DFT results

- BaBPO5 (P3121): r²SCAN gap slope with pressure 62.5 meV/GPa, computed gap slope with log volume -5.50 eV, computed least direct gap slope with log volume -5.50 eV, hydrostatic bulk modulus 88.1 GPa
- MnCoCa3O6 (#15): r2SCAN+U gap slope with pressure 8.2 meV/GPa, computed gap slope with log volume -1.11 eV, computed least direct gap slope with log volume -1.26 eV, log moment slope with log volume 0.26, hydrostatic bulk modulus 135 GPa
- NiMgP2O7 (#14): r2SCAN+U gap slope with pressure 46.7 meV/GPa, computed gap slope with log volume -5.83 eV, computed least direct gap slope with log volume -5.72 eV, log moment slope with log volume 0.00, hydrostatic bulk modulus 125 GPa
- 10H-ZnS (#186): r²SCAN gap slope with pressure 58.8 meV/GPa, computed gap slope with log volume -4.61 eV, computed least direct gap slope with log volume -4.61 eV, hydrostatic bulk modulus 78.5 GPa; vs measured: ZnS (cubic, F-43m): bulk modulus = 78 GPa (polycrystal, 293 K); ZnS (phase not stated): pressure slope of the gap = 63.5 meV/GPa (linear coefficient)
- CoLiK2F6 (#71): r2SCAN+U gap slope with pressure -4.1 meV/GPa, computed gap slope with log volume 0.23 eV, computed least direct gap slope with log volume 0.22 eV, log moment slope with log volume 0.01, hydrostatic bulk modulus 55.7 GPa
- IrGa2BiO8 (#65): r²SCAN gap slope with pressure -1.9 meV/GPa, computed gap slope with log volume 0.38 eV, computed least direct gap slope with log volume 0.23 eV, log moment slope with log volume 0.26, hydrostatic bulk modulus 196 GPa
- CaCu2GeSe4 (I-42m): r²SCAN gap slope with pressure 85.8 meV/GPa, computed gap slope with log volume -4.19 eV, computed least direct gap slope with log volume -5.05 eV, hydrostatic bulk modulus 48.9 GPa
- CuLuB5O10 (#72): r²SCAN gap slope with pressure -9.5 meV/GPa, computed gap slope with log volume 1.03 eV, computed least direct gap slope with log volume 1.05 eV, log moment slope with log volume 0.06, hydrostatic bulk modulus 108 GPa
- NbGd3O7 (#62): r²SCAN gap slope with pressure -4.6 meV/GPa, computed gap slope with log volume 0.58 eV, computed least direct gap slope with log volume 0.58 eV, log moment slope with log volume 0.02, hydrostatic bulk modulus 128 GPa
- InCaF3 (#160): r²SCAN gap slope with pressure -25.7 meV/GPa, computed gap slope with log volume 0.82 eV, computed least direct gap slope with log volume 0.75 eV, hydrostatic bulk modulus 31.9 GPa
- NH4OCN (#129): r2SCAN+rVV10 gap slope with pressure 80.6 meV/GPa, computed gap slope with log volume -1.95 eV, computed least direct gap slope with log volume -2.92 eV, hydrostatic bulk modulus 24.2 GPa
- GeSe2 (#72): r2SCAN+rVV10 gap slope with pressure -242 meV/GPa, computed gap slope with log volume 2.94 eV, computed least direct gap slope with log volume 1.74 eV, hydrostatic bulk modulus 12.1 GPa
- Ni7Ba2F18 (#2): r2SCAN+U gap slope with pressure 1.4 meV/GPa, computed gap slope with log volume -0.12 eV, computed least direct gap slope with log volume 0.06 eV, log moment slope with log volume 0.01, hydrostatic bulk modulus 83.3 GPa
- hexagonal elpasolite Cs2NaAlF6 (R-3m): r²SCAN gap slope with pressure 179 meV/GPa, computed gap slope with log volume -7.42 eV, computed least direct gap slope with log volume -7.79 eV, hydrostatic bulk modulus 41.4 GPa
- Sb2SeS2 (#62): r2SCAN+rVV10 gap slope with pressure -294 meV/GPa, computed gap slope with log volume 5.85 eV, computed least direct gap slope with log volume 4.19 eV, hydrostatic bulk modulus 19.9 GPa
- Mo2WTe4Se2 (#156): r2SCAN+rVV10 gap slope with pressure 55.8 meV/GPa, computed gap slope with log volume -1.75 eV, computed least direct gap slope with log volume -1.75 eV, hydrostatic bulk modulus 31.4 GPa